Simulation summary

substitutional W on the Mo site in freestanding 2H-MoTe2 monolayer / dielectric-dependent range-separated hybrid r2SCAN / most stable charge with Fermi level in mid gap 0.00 e / only stable charge 0.00 e
substitutional defect (CO)_N in an unsupported h-BN monolayer / r2SCAN+rVV10 / most stable charge with Fermi level in mid gap 0.00 e
in-plane S divacancy in free-standing puckered monolayer SnS / r2SCAN+rVV10 (remark: a further charge may be stable) / most stable charge with Fermi level in mid gap 0.00 e
Se on Pt's site in free-standing monolayer 1T-PtSe2 / r2SCAN+rVV10 / most stable charge with Fermi level in mid gap 0.00 e
a vacancy of S beside a vacancy of S in the same plane in free-standing monolayer 2H-WS2 / r2SCAN+rVV10 / most stable charge with Fermi level in mid gap 0.00 e
Te on Se's site in free-standing monolayer 2H-WSe2 / HSE06 / most stable charge with Fermi level in mid gap 0.00 e / only stable charge 0.00 e
Hf on Mo's site beside a vacancy of Se in free-standing monolayer 2H-MoSe2 / rev-vdW-DF2 / most stable charge with Fermi level in mid gap -1 e
sulfur vacancy in free-standing single-layer 1T-HfS2 / dielectric-dependent range-separated hybrid r2SCAN / most stable charge with Fermi level in mid gap 2 e / highest stable charge 2 e / lowest stable charge 0.00 e
H adatom on freestanding 1L b-Sb (buckled antimonene) / HSE06 / most stable charge with Fermi level in mid gap 0.00 e / highest stable charge 1 e / lowest stable charge -1 e
W on Se's site in free-standing monolayer WSSe (Janus 2H) / r2SCAN+rVV10 / most stable charge with Fermi level in mid gap 0.00 e
Ti_Mo with an adjacent S vacancy in freestanding single-layer 2H-MoS2 / HSE06 / most stable charge with Fermi level in mid gap -1 e / highest stable charge 0.00 e / lowest stable charge -2 e
Si on Ga's site in free-standing monolayer GaS / rev-vdW-DF2 / most stable charge with Fermi level in mid gap 1 e